monoclinic AlN2Y (space group C2/m) / GGA-PBE / Debye temperature Θ_D from the average sound velocity: 512.8 K
cubic PbTe (space group Fm-3m) / LDA / Debye temperature Θ_D from the average sound velocity: 192.1 K; vs measured: Debye temperature = 135.2 K (rocksalt, powder X-ray diffraction)
trigonal Al3AsP2 (space group P3m1) / r2SCAN+rVV10 / Debye temperature Θ_D from the average sound velocity: 497.9 K
CaMg2Sb2 (space group P-3m1) / GGA-PBEsol / Debye temperature Θ_D from the average sound velocity: 286.6 K